With MACE-MPA-0 (machine-learned potential), we obtain for TiNi4 in I4/m, tetragonal a volume of 11.7 Å³/atom.
With DFT (LDA), we obtain for BaMgSe2 in R3m, rhombohedral a volume of 26.2 Å³/atom.
Calculations on CdZn2SeTe2 in P2 with PET-OMAD-S (machine-learned potential) yield a shear modulus (Hill average) of 25.19 GPa, a Young's modulus (Hill average) of 65.51 GPa, a Poisson's ratio (Hill average) of 0.300, a longitudinal speed of sound in a polycrystal of 3.722 km/s, a transverse speed of sound in a polycrystal of 1.988 km/s and an elastic Debye temperature of 225.9 K.
With DFT-r2SCAN, we obtain for ordered Ba0.25Ca0.75Ge2 in R32, rhombohedral (-4.5% strain applied along the [0001] axis) a volume of 24.1 Å³/atom.
With DFT-r2SCAN, we obtain for TiRh2Ge2 in I4/mmm, tetragonal ((001) biaxial strain, ε_∥ = +3%, ε_⊥ = 0) a density of states within about 0.2 eV of the Fermi level of 0.654 states/eV per atom, an energy relative to the unstrained cell of 30.50 meV/atom and a mean in-plane stress, positive in tension of 9.490 GPa.
With TM, we obtain for hexagonal close-packed Ti ((10-10) in-plane biaxial strain of -1.2%) a density of states within about 0.2 eV of the Fermi level of 1.033 states/eV per atom, a mean Fermi velocity of 2.884 10⁵ m/s, an energy relative to the unstrained cell of 4.440 meV/atom and a mean in-plane stress, positive in tension of -2.695 GPa.
Calculations on Ba4BiAs3O10 in P1, triclinic with optB86b-vdW (remark: doubtful: it includes the strain energy of another functional's geometry) yield an energy of formation of -2.24 eV/atom.
With DFT-PBEsol, we obtain for RuAsTe in P2_1/c, monoclinic ([100]–[010] shear strain: +5.4%) a calculated smallest direct gap of 1.054 eV.
With HSE03, we obtain for Ti2N in P-3m1, trigonal ([11-20]–[1-100] shear strain: +2.4%) a lowest optical phonon at the zone centre (negative if imaginary) of 200.0 cm⁻¹.
With PET-OMat-S (machine-learned potential), we obtain for MgPdAu6 in I4/mmm (remark: without LO-TO splitting) a top optical phonon of 234 cm-1.
With r²SCAN+D3(BJ), we obtain for Mo2W2Se3S5 in Cm, monoclinic a density of 6.998 g/cm³, a mean distance to the nearest neighbour of 2.430 Å, a lattice constant a of 25.94 Å, a lattice constant b of 3.216 Å, a lattice constant c of 5.561 Å and a β of the conventional cell of 101.8 °.
Calculations on NiPt2Au9 in C2/m, monoclinic ((001) in-plane biaxial strain of -1.5%) with DFT-r2SCAN yield a longest distance from Ni to its first shell of neighbours of 2.821 Å and a strain normal to the (001) plane of 2.035 %.